Computed values

crystal & space group & system & method & remark & result \\
\hline
Cl₆CsPdRb & No. 216 & neutral Cuᵢ, supercell of 36 atoms & B3LYP & doubtful & total spin moment per cell 1 μ_B \\
C₅Si₄Sn & No. 160 & Ga_Si (site 2 of 4), 1 out of 12 & DFT-PBE & doubtful & total spin moment per cell 0.249 μ_B; maximum site-projected spin moment 0.036 μ_B \\
C & No. 206 & Ga_C, 1 out of 32 & DFT (LDA) & - & total spin moment per cell 0.900 μ_B; maximum site-projected spin moment 0.170 μ_B \\
B1 SrTe & - & I_Te, 1 out of 16 & rSCAN & doubtful & total spin moment per cell 0.009 μ_B; maximum site-projected spin moment 0.000 μ_B \\
GaSe & - & Sn_Ga in a sheet, 1 out of 18 & DFT-PBE & doubtful: the moment doesn't fit the electron count, so bands are partly filled on this k-mesh & total spin moment per cell 0.500 μ_B; maximum site-projected spin moment 0.056 μ_B \\
BiSbSeTe2 & Cm & neutral Sb vacancy (next to 3 Se and 3 Te), 30-atom cell & PBE+D3(BJ) & doubtful: the moment doesn't fit the electron count, so bands are partly filled on this k-mesh & total spin moment per cell 0.771 μ_B; maximum site-projected spin moment 0.050 μ_B \\
Al₂AsSb & No. 1 & Se_As (site 3 of 3), 1 out of 6 & DFT-r2SCAN & doubtful & total spin moment per cell 0.111 μ_B; maximum site-projected spin moment 0.012 μ_B \\
MnO₂ & No. 102 & neutral V_Mn, supercell of 36 atoms & DFT-PBEsol & doubtful & total spin moment per cell 0.203 μ_B; maximum site-projected spin moment 2.351 μ_B \\
Ge₃N₄ & No. 220 & C_N, 1 out of 16 & PBE+D3(BJ) & - & total spin moment per cell 1 μ_B; maximum site-projected spin moment 0.734 μ_B \\
molybdenite (MoS₂) & No. 194 & As_S, biaxial ε_∥ = +2% on (0001), 25% As & DFT (LDA) & doubtful & total spin moment per cell 0.001 μ_B; maximum site-projected spin moment 0.001 μ_B \\
Sn3TiS4Se4 & P3m1 & Sc substituting for Sn (site 3 of 3), 1 in 12 & DFT (LDA) & doubtful & total spin moment per cell 0.281 μ_B; maximum site-projected spin moment 0.017 μ_B \\
GeMg₂O₆Ti & No. 146 & neutral Cuᵢ, supercell of 40 atoms & DFT (LDA) & doubtful & total spin moment per cell 0.366 μ_B; maximum site-projected spin moment 0.093 μ_B \\
HfZrSi2O8 & I-4m2 & neutral Zr vacancy, 48-atom cell & DFT-PBE & - & total spin moment per cell 3.997 μ_B; maximum site-projected spin moment 0.266 μ_B \\
GaP & - & neutral V_Ga, supercell of 32 atoms & DFT-r2SCAN & doubtful: the moment doesn't fit the electron count, so bands are partly filled on this k-mesh & total spin moment per cell 1.889 μ_B; maximum site-projected spin moment 0.159 μ_B \\
A-type La₂O₃ & - & neutral Laᵢ, supercell of 30 atoms & DFT-PBEsol & doubtful: the moment doesn't fit the electron count, so bands are partly filled on this k-mesh & total spin moment per cell 0.625 μ_B; maximum site-projected spin moment 0.051 μ_B \\
CO₂Si₂ & - & Ga_Si in a sheet, 1 out of 8 & DFT-PBE & doubtful & total spin moment per cell 0.218 μ_B; maximum site-projected spin moment 0.016 μ_B \\
AgNO₃ & No. 161 & neutral V_N, supercell of 40 atoms & DFT-PBE & doubtful & total spin moment per cell 1 μ_B \\
H₂KRb & No. 166 & neutral V_Rb, supercell of 28 atoms & DFT (LDA) & - & total spin moment per cell 0.989 μ_B; maximum site-projected spin moment 0.040 μ_B \\
SbBN2 & P-3m1 & O substituting for N (next to 3 Sb), 1 in 16 & r²SCAN+rVV10 & doubtful & total spin moment per cell 0.440 μ_B; maximum site-projected spin moment 0.078 μ_B \\
BiCs & No. 14 & neutral V_Bi (site 3 of 4), supercell of 32 atoms & PW91 & doubtful & total spin moment per cell 0.332 μ_B; maximum site-projected spin moment 0.094 μ_B \\
SnSi5C6 & C2 & neutral C interstitial, 36-atom cell & DFT-PBE & - & total spin moment per cell 2.002 μ_B; maximum site-projected spin moment 0.260 μ_B \\
scheelite-type GeHfO₄ & - & Sc_Hf, 1 out of 4 & DFT-PBE & doubtful & total spin moment per cell 1 μ_B \\
Au₃NbSSe₃ & No. 160 & W_Nb, 1 out of 4 & DFT (LDA) & doubtful & total spin moment per cell 0.003 μ_B; maximum site-projected spin moment 0.000 μ_B \\
BrINi & No. 160 & Se_I, 1 out of 8 & DFT (LDA) & doubtful: the moment doesn't fit the electron count, so bands are partly filled on this k-mesh & total spin moment per cell 0.778 μ_B; maximum site-projected spin moment 1.161 μ_B \\
O₈Ti₃Zr & No. 3 & P_O (site 3 of 4), 1 out of 16 & DFT-PBEsol & - & total spin moment per cell 0.965 μ_B; maximum site-projected spin moment 0.170 μ_B \\
GeSb₂SeTe₃ & - & neutral Se_Sb (site 1 of 2) in a sheet, supercell of 28 atoms & HSE03 & doubtful & total spin moment per cell 0.500 μ_B; maximum site-projected spin moment 0.067 μ_B \\
InN & - & neutral Nᵢ, supercell of 36 atoms & DFT-PBEsol & doubtful: the moment doesn't fit the electron count, so bands are partly filled on this k-mesh & total spin moment per cell 1.519 μ_B; maximum site-projected spin moment 0.434 μ_B \\
Al₂B₂GaN₅ & No. 160 & Si_B (site 2 of 2), dopant: Si, 25% & DFT-HSE06 & doubtful & total spin moment per cell 0.440 μ_B; maximum site-projected spin moment 0.065 μ_B \\
w-BN & No. 186 & neutral Bᵢ, supercell of 36 atoms & BLYP & doubtful: the moment doesn't fit the electron count, so bands are partly filled on this k-mesh & total spin moment per cell 0.794 μ_B; maximum site-projected spin moment 0.110 μ_B \\
GeN₈Si₅ & No. 82 & neutral V_Si (site 2 of 2), supercell of 28 atoms & r²SCAN+D3(BJ)-ATM & - & total spin moment per cell 4 μ_B; maximum site-projected spin moment 0.465 μ_B \\
C₂HfSi & No. 156 & P_C (site 3 of 6), dopant: P, 16.7% & MS2 & doubtful & total spin moment per cell 0.085 μ_B; maximum site-projected spin moment 0.025 μ_B \\
Al₅As₄GaSb₂ & No. 1 & Si_Al (site 3 of 5), 1 out of 10 & DFT-PBEsol & doubtful & total spin moment per cell 0.103 μ_B; maximum site-projected spin moment 0.014 μ_B \\